## Si0.5Ge0.5 (100) (2x1, H termination, 1 H/dimer atom), reaction Si-H* + MoO2Cl2 → Si-MoO2Cl* + HCl (ligand exchange on a hydrogen-ended surface), periodic surface cell, 1.22 nm²
r²SCAN+rVV10 results
remark: one random arrangement of the alloy
d(H–Cl) at the TS (bond formed): 1.53 Å
d(Mo–Si) at the TS (bond formed): 2.68 Å
TS bond length of the Si–H bond that is cleaved: 1.89 Å
TS bond length of the Mo–Cl bond that is cleaved: 2.64 Å
minimum possible magnitude of the imaginary frequency at the saddle point: 493 1/cm

## gas-phase dissociative ionization e⁻ + 2-C4F6 → CF3CC⁺ (rearranged) + CF3 + 2 e⁻, parent molecule: hexafluoro-2-butyne
B2GP-PLYP-D3(BJ)//ωB97X-D3(BJ) results
remark: this method's mean absolute error is over its lab check's limit
0 K thermochemical threshold energy: 15.45 eV

## reaction Ru(C6H6)(chd)* → Ru(cyclo[CCHCHCHCHCH])(chd)* + H* on Al-terminated RuAl(100), chd: 1,3-cyclohexadiene
harmonic transition-state theory on r²SCAN+rVV10//rev-vdW-DF2 results
remark: the same calculation in rev-vdW-DF2 missed its lab check on barriers; the barrier may be too low, as DFT didn't follow the whole path
log₁₀ of the forward rate constant kf (s⁻¹) at 200 °C: 4.5
log₁₀ of the forward rate constant kf (s⁻¹) at 300 °C: 5.8
log₁₀ of the forward rate constant kf (s⁻¹) at 400 °C: 6.7
log10 of the reverse rate constant in s⁻¹ at 300 °C, per site at unit coverages: -10.9
log10 of the reactive uptake coefficient per gas-surface collision at T = 300 °C: -6.0

## zirconium oxide in #29, Pt in an interstitial position
r²SCAN with HSE06 band edges results
remark: a lower state may be missing; spin-orbit coupling matters here, and is left out; less sure for a partly filled d or f shell; the host's gap may be too narrow
E(+2/0) - E_VBM: 2.93 eV
E_CBM - E(+2/0): 2.57 eV